- β-Si3N4 (10-10), starting from the bare surface, with 3 O in place of 2 N at 6.0 per nm², recoil ejection of SiO from the surface, kick along the outward normal to the group SiO as a whole with ligands that it shared with its neighbours, which has 3 Si-O and 1 O-Si bonds to the surface and whose Si lies 2.42 Å below the highest atom, 1.32 nm² cell at 0 K: HSE06 on r2SCAN geometries (remark: not checked against measurements) E_removal (neutral SiO to infinite separation, unrelaxed) 17.57 eV
- initially bare Cu(111), then modified (added F: 4.6 per nm²), recoil ejection of Cu from the surface, kick along the outward normal to the Cu atom, which has 9 Cu-Cu and 1 Cu-F bonds to the surface and lies 1.45 Å below the highest atom, 0.66 nm² cell at 0 K: DFT-r2SCAN (remark: this method missed its lab check on differences between elements' cohesive energies) vertical dissociation energy for removing a neutral copper atom at fixed geometry 4.56 eV